Crystal, Space group, Method, net magnetization [μB per atom]
SrCd2P2, P-3m1, DFT-HSE06, 0.00
Zr-Ir compound Zr4Ir, I4/m, DFT-r2SCAN, 0.00
BaMo2O4(AsO4)2, P21/c, DFT-r2SCAN, 0.00
Y2AuSi3, Fddd, DFT-r2SCAN, 0.00
antifluorite Na2O, -, DFT-r2SCAN, 0.00
Ca4Ti3O10 (calcium titanium oxide), Pbca, DFT-HSE06, 0.00
Ac3Bi2Te (actinium bismuth telluride), Immm, DFT-PBEsol, 0.00
AgBiTe2 (silver bismuth telluride), I-42d, r2SCAN+rVV10, 0.00
Na2CuP2O7, C2/c, r2SCAN+U, 0.00
Cu2In2SeS3, C2, r2SCAN+rVV10, 0.00
MgHfCl6 (magnesium hafnium chloride), P-31c, r2SCAN+U+rVV10, 0.00
ilmenite-type MgSnO3, -, HSE06+D3, 0.00
Bi8Te7 (bismuth telluride), P-3m1, r2SCAN+rVV10, 0.00
Y3Sb5O12, I-43m, DFT-HSE06, 0.00
K2TiO3 (potassium titanium oxide), Cmcm, DFT-r2SCAN, 0.00
KNaLaTaO5, P4/nmm, r2SCAN+rVV10, 0.00